First-principles data

Compound, Symmetry, Theory, Remark, Result
KTa5Ru4Se2, P4/mmm, r²SCAN+rVV10, the magnetic order is undecided, maximum atomic magnetic moment μ_max 0.15 μ_B; magnetization 0.01 T; Fermi-level spin polarization magnitude 29 %; energy advantage of parallel spin alignment over the best alternative arrangement 0.0 meV per magnetic atom
orthorhombic Ti₈CdB₁₄Sb, No. 31, r²SCAN, -, crystal elongation from the Wulff construction 1.05; equilibrium morphology flatness 6.33; area fraction of the dominant facet family in the Wulff shape 75 %; mean surface energy of the equilibrium morphology 1.09 J/m2; formation energy of a 5-nanometer particle -0.848 eV/atom; sphericity of the Wulff shape 0.55